Computed values

Task: estimate the r2SCAN meta-GGA result for an N vacancy near the interface of Si3N4 on the polar faces of GaN (3.4 Å into the amorphous Si3N4 from interface 1, the Ga face, (0001), of GaN against Si3N4, total charge +2, reaction: H in the N vacancy → the vacancy + H on a nearby anion) (remark: one path at one site in one model; not checked against measurements).
Answer: reverse barrier 1.78 eV

Q: What does RPBE//r2SCAN+rVV10 give for the ligand transfer Cl* + CH3COOH → CH3COO* + HCl, which hands CH3COO to a top Hf atom (originally bonded to 4 O and 3 Cl) on chlorinated m-HfO₂(1̄11) with 9.2 Cl/nm² (1.31 nm² supercell) (remark: r2SCAN+rVV10 missed its lab check on barriers; a far lower form of the product probably exists; includes the strain of a crowded layer)?
A: The reverse barrier (from the adsorbed products) is 0.62 eV.

Task: estimate the rev-vdW-DF2//r2SCAN+rVV10 result for the etch step (*Si)SiF3 + H2O(g) → *SiH + SiF3(OH)(g) (H2O breaking the last Si-Si back bond; once the site has reacted with 2 F2) on Si(100)-2×1 with the dangling bond of every dimer atom saturated by one F (cell area 1.18 nm²) (remark: r2SCAN+rVV10 missed its lab check on barriers; a higher saddle may lie on the way; may include the relief of strain in an etched pit; the saddle covers only a later part of the step; the saddle covers only part of the step).
Answer: reverse barrier (from the adsorbed products) 1.83 eV

Q: What does r2SCAN+rVV10 give for the reaction H* + H* → H2(g) (recombinative desorption) at neighbouring atoms of two dimers in one row (Ge-H and Ge-H) on otherwise clean Ge(001) 2×1 surface with one substitutional C atom dimerised with the first atom (2.56 nm² supercell) (remark: this method missed its lab check on barriers; a spin crossing wasn't calculated; a structure isn't fully relaxed; its electronic state is in doubt)?
A: The reverse barrier (from the adsorbed products) is 0.40 eV.

Q: What does HISS give for intact Ga–O bond near the amorphous HfO₂/amorphous InGa₃Zn₂O₈ interface (2.2 Å into the amorphous InGa3Zn2O8 from interface 1, total charge 0, reaction: Ga-O + NH3 → Ga-NH2 + H-O) (remark: one path at one site in one model; an end point may not be fully relaxed; the end is hardly a minimum; more than one step, with one saddle converged; the products have a lower arrangement; not checked against measurements)?
A: The reverse barrier is 0.02 eV.

Q: What does ωB97M-V//r2SCAN+rVV10 give for the reaction O-Hf(NEtMe)3* + N2H4 → O-Hf(NEtMe)2(NHNH2)* + HNEtMe (co-reactant's ligand exchange; following O-H* + Hf(NEtMe)4 → O-Hf(NEtMe)3* + HNEtMe; the grafted Hf is bonded to one O and one OH of the surface) on hydroxylated α-cristobalite SiO₂(101) with 4.9 single silanols per nm² (1.63 nm² supercell) (remark: r2SCAN+rVV10 missed its lab check on barriers; a barrierless path may exist; a higher saddle may lie on the way; a lower path may exist; other bonds change too)?
A: The reverse barrier (from the adsorbed products) is 1.53 eV.

Task: estimate the r2SCAN+rVV10 result for the etch step (*Ge)(*Si)SiCl2 → the surface without it + SiCl2(g) (SiCl2 leaving; once the site has reacted with 1 HCl) on Si₀.₅Ge₀.₅(100)-(2×1) with its dimer atoms each bearing one Cl (1.22 nm² supercell) (remark: this method missed its lab check on barriers; a lower path may exist; includes the strain of a crowded layer; one random arrangement of the alloy; the product is barely a minimum; the saddle may be that of another motion).
Answer: reverse barrier (from the adsorbed products) 0.01 eV

Task: estimate the rev-vdW-DF2//r2SCAN+rVV10 result for the etch step *ZrF4 + HCl(g) → *ZrF4-Cl + H (on 1 O) (HCl splitting its H-Cl bond) on fluorinated monoclinic ZrO2(-111), with 18.0 F per nm² (at a site with one Zr that starts bonded to O at 1.97, O at 1.99, O at 2.24, F at 2.02, F at 2.07, F at 2.16 and F at 2.36 Å, 1.33 nm² cell) (remark: not checked against measurements; a lower path may exist; the product is barely a minimum; the saddle may be that of another motion; the surface is metastable, as it has a lower form).
Answer: reverse barrier 0.01 eV

Task: estimate the rev-vdW-DF2//r2SCAN+rVV10 result for the etch step *MoOCl2 + *Cl → MoOCl3(g) (the Mo is an adatom, and takes Cl from the terrace) on Mo(110) whose terrace holds 3.6 Cl atoms per nm² (1.12 nm² supercell) (remark: not checked against measurements; a higher saddle may lie on the way; the product is barely a minimum; the saddle may be that of another motion).
Answer: reverse barrier (from the adsorbed products) 0.00 eV

Task: estimate the ωB97M-V//r2SCAN+rVV10 result for the etch step *Ga + *AsH2 + HF(g) → *Ga-F + AsH3(g) (HF turning AsH2 into AsH3; once the site has reacted with 1 HF) on GaAs(110), with one OH on each top Ga and one H on each top As (1.35 nm² supercell) (remark: not checked against measurements; a higher saddle may lie on the way; a lower path may exist; a surface atom is also pulled from its site; the saddle covers only a later part of the step; the saddle covers only part of the step; the surface is metastable, as it has a lower form).
Answer: reverse barrier (from the adsorbed products) 0.35 eV

Task: estimate the ωB97M-V//r2SCAN+rVV10 result for the etch step (*N)2(*NH)Si(NH2) + HF(g) + HF(g) → (*N)2(*NH)SiF + HF(g) + NH3(g) (HF replacing NH2, with a second HF as the proton's relay) on β-Si₃N₄ (0001) slab with 6.0 surface NH₂ and 6.0 surface NH per square nanometer (1.50 nm² supercell) (remark: r2SCAN+rVV10 missed its lab check on barriers; a higher saddle may lie on the way; the saddle covers only a later part of the step; the saddle covers only part of the step).
Answer: reverse barrier (from the adsorbed products) 1.44 eV

Task: estimate the r2SCAN meta-GGA result for a Ge dangling bond with three Ge back-bonds in the near-interface region of Ge(001) covered by GeO₂ (0.9 Å into the Ge from interface 1, total charge 0, reaction: Ge-H + H2O → Ge-OH + H2) (remark: one path at one site in one model; the products have a lower arrangement; not checked against measurements).
Answer: reverse barrier 0.74 eV and reaction energy (final less initial state) 1.02 eV